Simulation summary

ordered Ta₀.₅Nb₀.₅W(110) surface in Fm3̄m, 9.1 Å thick by GGA-PBEsol -> E_vac − E_F 4.78 eV
AgCsBr₂(001) surface in P4/nmm, 10.1 Å thick by GW (G0W0 from PBEsol) -> theoretical bandgap energy 3.87 eV
Sc2Ag2C in R-3m, (10-11) surface, 11.2 Å film by optB86b-vdW (remark: doubtful: the cells may differ in a second way, such as a distortion that only some of them made, so their differences needn't come from the stated change) -> E_vac − E_F 3.15 eV
Na5CuAs2 in C2/m by r²SCAN -> unit-cell edge length a 8.681 Å, lattice constant b 5.003 Å, cell parameter along the c axis 8.698 Å, mass per unit volume 3.058 g/cm3, ⟨d_NN⟩ 2.744 Å, mean nearest-neighbour (NN) distance of copper for a coordination number of 2 2.284 Å
Zr₂Si (dizirconium silicide) in P6̄2m by HSE06 -> theoretical bandgap energy 0.00 eV [observed: Zr2Si (tetragonal, I4/mcm): band gap 0 eV (metallic, no gap)]
C14 Laves phase ScTc2 in P63/mmc by r²SCAN+SOC -> electronic density of states near the Fermi level (within about 0.4 eV) 0.854 states/eV per atom
CuNiTe, film, in (001) orientation,, film thickness ~12 Å, plane indexed on the ordered lattice, Fe replacing the outermost Cu atoms by LDA -> E_vac − E_F 4.08 eV
Ag5Al6 in C2/m by PET-OMat-S (machine-learned potential) -> B_0 85 GPa
SnSrRb₂Te₄ in I4̄2m by GGA-PBEsol -> lowest q = 0 optical phonon frequency ν_opt (minus sign if imaginary) 43.96 cm^-1
VSnS4 in P21/c by PET-OMat-S (machine-learned potential) -> Voigt–Reuss–Hill shear modulus 37.94 GPa, Hill Young's modulus E_H 93.57 GPa, ν_VRH 0.233, longitudinal sound speed in the polycrystalline material 5.109 km s⁻¹, polycrystalline transverse sound velocity 3.014 km s⁻¹, elastic-constant Debye temperature T_D 367.9 K
YW4Cu3O12 in Im-3 by r²SCAN -> atomic volume 10.9 Å3/atom
LaBa₂O₃, film, in (001) orientation,, film thickness ~12 Å, plane indexed on the ordered lattice, Ca replacing the outermost Ba atoms by r²SCAN -> electronic density of states near the Fermi level (within about 0.2 eV) 0.367 states/eV per atom
AgCa₂Si₃ in Fmmm by LDA -> electronic density of states near the Fermi level (within about 0.4 eV) 0.241 states/eV per atom
312 MAX phase Zr₃C₂Sn, Sc incorporated on the Zr sublattice (3-fold site), 1 of 18 replaced by r²SCAN -> unit-cell edge length a 3.371 Å, cell parameter along the c axis 20.04 Å, ⟨d⟩ from the doped site to its 3 NNs 2.280 Å, relative change in mean atomic volume 0.022 %
Ag2Cu3 in I4/mmm by HSE06 (remark: doubtful: it includes the strain energy of another functional's geometry) -> formation energy 0.06 eV per atom
Au₄Ti in C2/m, Ni incorporated on the Ti sublattice, 1 of 6 replaced by HSE06 -> electronic density of states near the Fermi level (within about 0.4 eV) 0.332 states/eV per atom
AlIn₂PAs₂ in P3m1, Sb incorporated on the As sublattice (site 3 of 4), 1 of 16 replaced by TPSSh -> theoretical maximum gap around the Fermi energy 0.911 eV, theoretical gap between the highest occupied and lowest unoccupied levels 0.911 eV
CoTeBr in Pmmn, freestanding sheet, thickness of 2 layers by r²SCAN -> electronic density of states near the Fermi level (within about 0.2 eV) 0.296 states/eV per atom, DOS spin polarization near E_F 7.15 %, largest atomic spin magnetic moment 0.357 Bohr magnetons
Mg3Y3PdGa2 in P31m, neutral Pd-on-Ga antisite, 27-atom cell, from the pure elements by HSE06 (remark: doubtful: it includes the strain energy of another functional's geometry) -> energy of formation -0.21 eV
Li2H6S3O in Cm by HSE06+D3 -> mass per unit volume 1.317 g/cm3, ⟨d_NN⟩ 1.380 Å, unit-cell edge length a 8.591 Å, lattice constant b 9.754 Å, cell parameter along the c axis 4.160 Å, cell angle beta (conventional cell) 107.1 degrees
CuIr₃Hf₄ in I4/mmm by r²SCAN+SOC -> electronic density of states near the Fermi level (within about 0.4 eV) 0.543 states/eV per atom
Bf-titanium monoboride(100) surface, 9.8 Å thick by r²SCAN -> electronic density of states near the Fermi level (within about 0.2 eV) 0.479 states/eV per atom
ScLaO₂ in C2/m by HSE06 -> theoretical bandgap energy 0.00 eV
InCu₂LaO₄(112̄0) surface in P3̄m1, 3.6 Å thick by r²SCAN -> EA 2.90 eV
MgCd4Se2Te3 in Cm, (010) surface, 8.9 Å film by HSE06 -> E_surf 0.27 J/m2
InAuSc(101̄0) surface in P6̄2m, 17.6 Å thick by PET-OMat-S (machine-learned potential) -> E_surf 1.13 J/m2
ordered TaWS₁.₅Se₂.₅ in P3m1 by rVV10 -> electronic density of states near the Fermi level (within about 0.4 eV) 0.360 states/eV per atom
NbTi₃Zr₃N₇ in Cm, O incorporated on the N sublattice (site 1 of 7), 1 of 21 replaced by r²SCAN+rVV10 -> ΔE_sub -1.70 eV
hexagonal WSi2 in P6222, Ru substituting for W, 1 in 9 by rev-vdW-DF2 -> theoretical gap between the highest occupied and lowest unoccupied levels 0.000 eV
InAg₄Au(100) surface in Cmmm, 4.1 Å thick by r²SCAN -> E_surf 0.96 J/m2
Ti3TlC in Pm-3m by PBEsol+DMFT -> largest long-lived d-shell local moment in the paramagnetic state 0.195 Bohr magnetons, largest unscreened (instantaneous) d-shell local moment 1.613 Bohr magnetons, quasiparticle mass renormalization 1.269
NiTaSi(101̄1) surface in R3̄m, 13.2 Å thick by HSE06 -> electronic density of states near the Fermi level (within about 0.2 eV) 0.501 states/eV per atom